According to LAK on r2SCAN geometries, an O atom (bonded to 4 Zn; 3.02 Å from the defect) at interstitial H (charge +1; as a hydroxyl; nearest metals Zn at 2.4 Å, Zn at 2.4 Å, Zn at 2.5 Å, Ga at 2.6 Å and Ga at 2.7 Å) in amorphous GaZnO_x (Ga/Zn = 1/1) (remark: such values missed their lab check; a learned potential made the glass; includes a lasting rearrangement of the glass) has a ¹⁷O NMR quadrupolar coupling parameter C_Q of -0.92 MHz.